r²SCAN+rVV10 gives the (0001) surface of GaN, three quarters of its topmost gallium atoms capped by NH$_2$ and the remainder by NH$_3$, after exchanging 2.9 NH$_2$ per square nanometer for chlorine (lateral cell area of 1.05 nm²) (remark: from a provisional projection; the polar slab has an unscreened field) a mean Cl-Ga ICOHP (added Cl bonded to 1 Ga) of -5.75 eV and a mean Cl-Ga bond order ICOBI (added Cl bonded to 1 Ga) of 0.70.